Calculated properties

Calculations on P-6m2 MoP(10-11) on P-4m2 CdZnTe2(100) [zincblende (110)] with r2SCAN+rVV10 with HSE06 band edges (remark: this method failed a lab check: a barrier's change between two metals on one substrate) yield an electron barrier of 1.29 eV and a hole barrier of 0.24 eV. Calculations on Fm-3m ZrC(100) on R3m InSe(0001) with r2SCAN+rVV10 with HSE06 band edges (remark: this method failed a lab check: a barrier's change between two metals on one substrate) yield an electron barrier of -0.22 eV and a hole barrier of 1.34 eV.